First-principles data

Within r²SCAN+U+rVV10, ilmenite-type CuVO3 in R-3, rhombohedral is found to have a magnetic moment per atom of 0.00 μB per atom.
Cu2 O4 Zn3 in P-3m1, trigonal was studied in r2SCAN (remark: the magnetic order is undecided), where its magnetic moment per atom equals 0.03 μB per atom.